Crystal	Space group	System	Functional	Remark	Result
beta-molybdenum diboride	R-3m, rhombohedral	-	PBEsol+DMFT	-	largest paramagnetic-state d-shell local moment at long times 0.063 μB; maximum equal-time d-shell moment 1.721 μB; quasiparticle mass enhancement factor m*/m_b 1.076
Te4Sb3AsI4	Cm	-	PET-MAD-S 1.6+D3(BJ) (machine-learned potential)	-	formation energy per atom -0.36 eV per atom
BaSrPdMg intermetallic	R3m, rhombohedral	-	HSE	-	volume per atom 39.1 Å^3/atom
potassium lanthanum niobium oxide (KLa2NbO6)	C2/m, monoclinic	-	r²SCAN	without LO-TO splitting	ω_max(Γ) 794 cm-1
BaMg2Sb2O8	R-3, rhombohedral	-	GGA-PBEsol	-	Debye temperature (elastic) 343.7 K
In2PbBr2I2	C2/m	-	HSE	-	calculated smallest valence-to-conduction band gap at the same k-point 2.250 eV
Au5Ag intermetallic	P4/mmm, tetragonal	-	HSE	-	calculated E_gap 0.00 eV
YGaCO	R-3m	-	GGA-PBEsol	-	theoretical density 5.765 g cm⁻³; mean nearest-neighbour distance 2.089 Å; a 3.459 Å; length of lattice vector c 31.14 Å; average first-shell bond length around the Ga site 1.930 Å
pyrite-type GeN2	-	biaxially strained by +1% in the (001) plane	GGA-PBEsol	without LO-TO splitting	ω_max(Γ) 981 cm-1
LuPd2Ga2 intermetallic	I4/mmm, tetragonal	-	GGA-PBEsol	-	density of states within about 0.2 eV of the Fermi energy 0.572 states/eV per atom; isotropically averaged Drude plasma energy 4.739 eV; intraband plasma frequency ω_p (E ∥ ab) 4.328 eV; Drude plasma energy ħω_p along the c axis 5.468 eV; orientationally averaged ρλ figure of merit 12.87 10⁻¹⁶ Ω m²; basal-plane ρλ 13.27 10⁻¹⁶ Ω m²
LaPtSbO6	P312, trigonal	-	r2SCAN+D3(BJ)-ATM	doubtful	hole effective mass m_h* harmonically averaged over directions 2.207 m₀
sodium magnesium zirconium selenide (Na2MgZrSe4)	P2/m, monoclinic	-	WC	-	calculated smallest valence-to-conduction band gap at the same k-point 0.658 eV
indium aluminum arsenide (In5AlAs6)	P3m1, trigonal	uniaxial strain ∥ [1-100]: -0.75%	GGA-PBEsol	without LO-TO splitting	ω_max(Γ) 344 cm-1
MgP4	P21/c	-	HSE	-	average distance d_avg from P to the 2 nearest atoms 2.179 Å
Sn2P2Te5	P-3m1, trigonal	-	DFT-LDA	-	volume per atom 27.2 Å^3/atom
RbZnSbI6	P312, trigonal	-	SCAN	-	CBM effective mass 1.40 m₀
Rb2TeCl4I2	I4/mmm, tetragonal	pressure: 4.5 GPa	GGA-PBEsol	-	calculated smallest valence-to-conduction band gap at the same k-point 1.865 eV
La2O3	R-3c	-	r²SCAN	-	min. optical phonon freq. at Γ (imag. as negative) 111.2 cm-1; average lattice thermal conductivity at 300 K 5.412 W/m·K; κ_ph(300 K) perpendicular to the c axis 5.787 W/m·K; lattice thermal conductivity κ_L along c at 300 K 4.662 W/m·K; isotopically pure lattice thermal conductivity κ_pure at 300 K, averaged over x, y and z 5.412 W/m·K
MoPt2Co	P4/mmm	-	HSE	doubtful: differences from other cells or methods may come from unequal k-meshes, smearings or other settings	C44 117.1 GPa
ScZnAg2	P4mm	-	r2SCAN+SOC	-	density of states within about 0.2 eV of the Fermi energy 0.589 states/eV per atom; average electron speed at the Fermi level 4.313 10⁵ m/s
TiIrRhIn intermetallic	I-4m2, tetragonal	-	vdW-DF3-opt2	-	density of states within about 0.2 eV of the Fermi energy 0.312 states/eV per atom; average electron speed at the Fermi level 6.151 10⁵ m/s
InGa4PAs4	R3m, rhombohedral	pressure: 3 GPa	GGA-PBEsol	-	volume per atom 22.3 Å^3/atom
titanium niobium tantalum nitride (TiNb2Ta2N5)	P3m1, trigonal	-	PET-OMAD-S (machine-learned potential)	-	min. optical phonon freq. at Γ (imag. as negative) 77.80 cm-1
Al3BN3P	P3m1	-	SCAN	doubtful: it includes the strain energy of another functional's geometry	formation energy per atom -1.31 eV per atom
potassium aluminum sulfide (KAlS2)	C2/c, monoclinic	-	AK13	-	CBM effective mass 1.37 m₀
Ga4CO4	I-4, tetragonal	uniaxial strain ∥ [110]: +1.5%	DFT-LDA	-	calculated E_gap 2.12 eV
Ba2Ag	I4/mmm	-	HISS	-	min. optical phonon freq. at Γ (imag. as negative) 49.84 cm-1
SrMgZn2H4F4	Cmmm	-	GGA-PBEsol	-	hole effective mass m_h* harmonically averaged over directions 1.603 m₀; highest zone-center phonon frequency of the computed cell 1779 cm-1
Mg5Se2Te3	I-4m2, tetragonal	uniaxial strain ∥ [001]: +1.6%	r²SCAN	-	ΔE vs. the undeformed cell 0.545 meV atom⁻¹; axial stress under uniaxial loading (tensile positive) 0.368 GPa
Au2N2C2SO	Pm, monoclinic	-	optPBE-vdW	doubtful	hole effective mass m_h* harmonically averaged over directions 2.217 m₀
V5RuGa2 intermetallic	P-4m2, tetragonal	-	HSE	-	density of states within about 0.2 eV of the Fermi energy 0.735 states/eV per atom
cadmium actinium oxide (CdAc2O4)	I4/mmm, tetragonal	-	SCAN	doubtful: it includes the strain energy of another functional's geometry	formation energy per atom -2.78 eV per atom